{"formula": "TiCrRu4Ir2", "sg": "Cmmm", "xc": "revTPSS", "DOS within ~0.4 eV of E_F [states/eV per atom]": 0.986}
{"formula": "Lu2CuO4", "sg": "Cmce, no. 64", "xc": "r²SCAN", "DOS within ~0.4 eV of E_F [states/eV per atom]": 0.151}
{"formula": "MnPt4", "sg": "I4/m, no. 87", "xc": "GGA-PBEsol", "DOS within ~0.4 eV of E_F [states/eV per atom]": 1.198, "DOS spin polarization near E_F [%]": 9.89, "ω_max(Γ) of the simulation cell [1/cm]": 200.9, "highest spin magnetic moment among all atomic sites [μ_B]": 3.696}
{"formula": "Mg5ScPd3Zn3", "sg": "Imm2, no. 44", "xc": "vdW-DF-cx", "DOS within ~0.4 eV of E_F [states/eV per atom]": 0.401}
{"formula": "Nb2Ga5Pd", "sg": "C222, no. 21", "xc": "GGA-PBEsol", "DOS within ~0.4 eV of E_F [states/eV per atom]": 0.517, "Hill shear modulus [GPa]": 69.50, "VRH-averaged elastic modulus E [GPa]": 180.3, "ω_max(Γ) of the simulation cell [1/cm]": 275.4, "ΔH_mix relative to NbPd3 (I4/mmm) and NbGa3 (I4/mmm) [meV per atom]": 11.71, "isotropic Poisson ratio (VRH)": 0.297}
{"formula": "Ni3Ga2In", "sg": "P4/mmm, no. 123", "xc": "r²SCAN", "DOS within ~0.4 eV of E_F [states/eV per atom]": 0.408, "ω_max(Γ) of the simulation cell [1/cm]": 245.6}
{"formula": "Y4Ti4Ga3Ge", "sg": "I4mm", "case": "on the lattice of Y4Ti4Si3Ge", "xc": "GGA-PBEsol", "DOS within ~0.4 eV of E_F [states/eV per atom]": 1.238}
{"formula": "Ba3Lu2O7", "sg": "I4/mmm", "case": "at 12 GPa", "xc": "r2SCAN+SOC", "DOS within ~0.4 eV of E_F [states/eV per atom]": 0.632}
{"formula": "Cr8Al3C", "sg": "P422, no. 89", "xc": "PBEsol+SOC", "DOS within ~0.4 eV of E_F [states/eV per atom]": 0.954}
{"formula": "Rh10SnPb", "sg": "C2/m, no. 12", "case": "uniaxial strain ε = -1% along [100]", "xc": "r²SCAN", "DOS within ~0.4 eV of E_F [states/eV per atom]": 1.174, "strain energy per atom [meV per atom]": 0.897, "uniaxial tensile stress (negative in compression) [GPa]": -2.054}
{"formula": "LuScIn4S8", "sg": "C2/m, no. 12", "xc": "r²SCAN", "DOS within ~0.4 eV of E_F [states/eV per atom]": 0.380, "ω_max(Γ) of the simulation cell [1/cm]": 297.6, "ΔH_mix relative to ScIn2S4 (Imma) and LuIn2S4 (Imma) [meV per atom]": 1.601}
{"formula": "Ta2WMo", "sg": "P4/mmm", "xc": "HSE12s", "DOS within ~0.4 eV of E_F [states/eV per atom]": 0.690}
{"formula": "Ca2TaO3", "sg": "C2/m, no. 12", "case": "using the Ca2VO3 cell parameters", "xc": "r²SCAN", "remark": "doubtful: a missing or small moment may come from starting with too little spin, or none", "DOS within ~0.4 eV of E_F [states/eV per atom]": 0.280}
{"formula": "SrRu2P2", "sg": "Fmmm, no. 69", "xc": "HSE12+SOC", "DOS within ~0.4 eV of E_F [states/eV per atom]": 0.215}
{"formula": "ZrTiAu8", "sg": "P4/m", "xc": "BEEF-vdW", "DOS within ~0.4 eV of E_F [states/eV per atom]": 0.650, "ω_max(Γ) of the simulation cell [1/cm]": 188.7, "ΔH_mix relative to TiAu4 (I4/m) and ZrAu4 (I4/m) [meV per atom]": 0.338}
{"formula": "NbNi2", "sg": "Cmcm, no. 63", "xc": "AM05", "DOS within ~0.4 eV of E_F [states/eV per atom]": 0.681}